DFT results

Q: What does HSE06 hybrid DFT give for Zn_{In} (next to 2 In and 10 Ir) in In3Ir5 (#65) (16.7% Zn)?
A: The density of electronic states g(E) within roughly 0.4 eV on either side of the Fermi level is 0.529 states/eV per atom.

Q: What does PBEsol+SOC give for TiMnCrO6 (P312) (remark: not the ground state)?
A: The density of electronic states g(E) within roughly 0.4 eV on either side of the Fermi level is 0.356 states/eV per atom, the maximum spin magnetic moment on a single atom is 2.632 μB and the largest single-atom μ_orb (magnitude) is 0.042 μB.